* Na2S3 in C2/c: r2SCAN meta-GGA m*_DOS (electrons) 4.8 m₀, N_C (300 K) 2.6e+20 cm^-3, energy difference between the first and second conduction bands 0.62 eV, m_h 1.3 m₀, valence-band density-of-states effective mass 2.0 m₀, effective density of states in the valence band at 300 K 7.1e+19 cm^-3
* K3CrW2O9 in P-3m1: r2SCAN+U electron effective mass 1.30 m₀
* NaCu2NpCl8 in P-1: r2SCAN+rVV10 electron effective mass 8.90 m₀
* NaCaLuH6 in P-6: r2SCAN meta-GGA elastic constant C11 98.2 GPa, elastic constant C12 27.2 GPa, elastic constant C13 21.6 GPa, elastic constant C33 137 GPa, elastic constant C44 41.2 GPa
* C14H18Co2N2O14 in P-1: HSE06 hybrid DFT calculated E_g (direct) 3.88 eV
* FrRb2At3 in P-3m1: r2SCAN+rVV10 in-plane electron effective mass m*_ab 0.29 m₀, m_e*[001] 0.28 m₀
* Mn2IrAl in F-43m: r2SCAN meta-GGA D(E_F) with spin-orbit interaction 0.59 per eV per atom, spin-orbit-corrected cohesive energy E_coh 4.64 eV per atom
* Cu17Mg7O24 in Pmm2: r2SCAN meta-GGA saturation magnetization 0.024 T